Computed values

When SiH* dissociation to H* and Si* on the Rh(211) surface is calculated with harmonic transition-state theory on optB88-vdW//rev-vdW-DF2 (remark: the same calculation in rev-vdW-DF2 missed its lab check on barriers), the log10 of the forward rate constant in s⁻¹ (200 °C) is 13.0, the log10 of the forward rate constant in s⁻¹ (300 °C) is 13.1, the log10 of the forward rate constant in s⁻¹ (400 °C) is 13.1 and the log10 of the backward rate constant in s⁻¹ (300 °C, per site at unit coverages) is 9.9.
When the surface reaction Zn(C2H5)2_ads → Zn(C2H5)_ads + C2H5_ads on Ir(111) with a Zn precoverage of 15.5 × 10¹⁴ atoms/cm² (1.03 nm² cell) is calculated with harmonic transition-state theory on r²SCAN+rVV10//rev-vdW-DF2 (remark: the same calculation in rev-vdW-DF2 missed its lab check on clean surfaces' barriers; may be too fast, as any rise to the separated fragments isn't counted), the log10 of the forward rate constant in s⁻¹ (200 °C) is 11.4, the log10 of the forward rate constant in s⁻¹ (300 °C) is 11.5, the log10 of the forward rate constant in s⁻¹ (400 °C) is 11.6 and the log10 of the reaction probability per collision from the gas (300 °C) is 0.0.
When splitting of CHOH* into co-products CH* and OH* on the (111) face of molybdenum is calculated with harmonic transition-state theory on rev-vdW-DF2 (remark: this method missed its lab check on barriers), the log10 of the forward rate constant in s⁻¹ (200 °C) is 11.0, the log10 of the forward rate constant in s⁻¹ (300 °C) is 11.5, the log10 of the forward rate constant in s⁻¹ (400 °C) is 11.8 and the log10 of the backward rate constant in s⁻¹ (300 °C, per site at unit coverages) is -4.6.
When the reaction CH2C(O)CHCCHC* + O* → CHC(O)CHCCHC* + OH* on Ru(0001) is calculated with harmonic transition-state theory on optB88-vdW//rev-vdW-DF2 (remark: the same calculation in rev-vdW-DF2 missed its lab check on barriers), the log10 of the forward rate constant in s⁻¹ (200 °C, per site at unit coverages) is -7.2, the log10 of the forward rate constant in s⁻¹ (300 °C, per site at unit coverages) is -3.6, the log10 of the forward rate constant in s⁻¹ (400 °C, per site at unit coverages) is -1.1 and the log10 of the backward rate constant in s⁻¹ (300 °C, per site at unit coverages) is 4.8.
When the fragmentation of surface-bound Ti(cyclo[CCHCHCHCH])Cl3 into TiCl3 and cyclo[CCHCHCHCH] adsorbates on aluminum-terminated Al3Ti(110) is calculated with harmonic transition-state theory on rev-vdW-DF2 (remark: this method missed its lab check on barriers), the log10 of the forward rate constant in s⁻¹ (200 °C) is 6.2, the log10 of the forward rate constant in s⁻¹ (300 °C) is 7.5, the log10 of the forward rate constant in s⁻¹ (400 °C) is 8.3 and the log10 of the backward rate constant in s⁻¹ (300 °C, per site at unit coverages) is 11.8.
When SiBrCl* → SiBr* + Cl* on the Si-terminated (10-11) surface of hexagonal MoSi2 is calculated with harmonic transition-state theory on optB88-vdW//rev-vdW-DF2 (remark: the same calculation in rev-vdW-DF2 missed its lab check on barriers), the log10 of the forward rate constant in s⁻¹ (200 °C) is 8.6, the log10 of the forward rate constant in s⁻¹ (300 °C) is 9.2, the log10 of the forward rate constant in s⁻¹ (400 °C) is 9.7 and the log10 of the backward rate constant in s⁻¹ (300 °C, per site at unit coverages) is 6.1.
When the reaction Al(Me-amd)Cl* → Al(Me-amd)* + Cl* on Al-terminated θ-CuAl2(001) (Me-amd: N,N'-dimethylacetamidinate) is calculated with harmonic transition-state theory on r²SCAN+rVV10//rev-vdW-DF2 (remark: the same calculation in rev-vdW-DF2 missed its lab check on barriers), the log10 of the forward rate constant in s⁻¹ (200 °C) is 4.8, the log10 of the forward rate constant in s⁻¹ (300 °C) is 6.2, the log10 of the forward rate constant in s⁻¹ (400 °C) is 7.2 and the log10 of the backward rate constant in s⁻¹ (300 °C, per site at unit coverages) is 10.0.
We ran harmonic transition-state theory on optB88-vdW//rev-vdW-DF2 on splitting of chemisorbed SiHF3 into adsorbed SiHF2 and a fluorine adatom on Si-terminated Mo3Si(110) (remark: the same calculation in rev-vdW-DF2 missed its lab check on barriers) and found that its log10 of the forward rate constant in s⁻¹ (200 °C) is 5.6, its log10 of the forward rate constant in s⁻¹ (300 °C) is 6.9, its log10 of the forward rate constant in s⁻¹ (400 °C) is 7.9, its log10 of the backward rate constant in s⁻¹ (300 °C, per site at unit coverages) is 6.6 and its log10 of the reaction probability per collision from the gas (300 °C) is -3.4.